DFT results

PET-OMAD-S (machine-learned potential) run on Hf2Zr2NbN5 in Imm2, no. 44 finished: incompressibility = 258 GPa
PET-OMAD-S+D3(BJ) (machine-learned potential) run on Sc2AsPS8 in P1, no. 1 finished: incompressibility = 31 GPa
MACE-MPA-0 (machine-learned potential) run on CrPtNi3 in C2/m, no. 12 finished: incompressibility = 205 GPa
SevenNet-l3i5 (machine-learned potential) run on Ta4WCr in P4/mmm, no. 123 finished: incompressibility = 214 GPa
DFT (PBEsol) run on Pd8AgGa2 in C2/m, no. 12 finished: incompressibility = 177 GPa
PET-OMat-S (machine-learned potential) run on NdRu2CP in Cmcm finished: incompressibility = 180 GPa
SevenNet-0 (machine-learned potential) run on MnCu5Ge2 in Amm2, no. 38 (remark: not the ground state) finished: incompressibility = 104 GPa
PET-MAD-S 1.6+D3(BJ) (machine-learned potential) run on AlIn5Ga2Te2Se6 in Pm, no. 6 finished: incompressibility = 29 GPa
DFT (PBEsol) run on In3AlGa2Sb6 in P31m, no. 157 finished: incompressibility = 46 GPa
SevenNet-l3i5 (machine-learned potential) run on HfZr2Co in Cmc21 finished: incompressibility = 105 GPa
PET-MAD-S 1.6 (machine-learned potential) run on Sr2Ag2Ga in C2/c finished: incompressibility = 40 GPa
DFT (PBEsol) run on InGa3As4 in Pm-3m finished: incompressibility = 79 GPa
DFT (PBEsol) run on Ba6PdAg5 in Cmmm, no. 65 finished: incompressibility = 29 GPa
PET-OMat-S (machine-learned potential) run on ScNbCo2 in P4/mmm, no. 123 finished: incompressibility = 120 GPa
PET-OMAD-S (machine-learned potential) run on MgScGa in Pnma, no. 62 finished: incompressibility = 62 GPa
MACE-MPA-0 (machine-learned potential) run on HfNbTaTiC4 in P-1 finished: incompressibility = 305 GPa
HSE06 hybrid DFT run on W2Mo5C7 in P-6m2, no. 187 finished: incompressibility = 401 GPa
SevenNet-0+D3(BJ) (machine-learned potential) run on W2Mo3S10 in Cm, no. 8 finished: incompressibility = 70 GPa
MACE-MPA-0 (machine-learned potential) run on Mn2AlO6 in P-31m, no. 162 finished: incompressibility = 161 GPa
DFT (PBEsol) run on MgSnSb2 in I-42d finished: incompressibility = 39 GPa
DFT (PBEsol) run on VIr8Ni2 in C2/m finished: incompressibility = 340 GPa
Stillinger-Weber (force field) run on Cd3Zn3S4Se2 in Cm finished: incompressibility = 69 GPa
DFT (PBEsol) run on Cu2ZnSiSSe3 in Cm, no. 8 finished: incompressibility = 78 GPa
DFT (PBEsol) run on BaCo2Ga5 in Immm finished: incompressibility = 65 GPa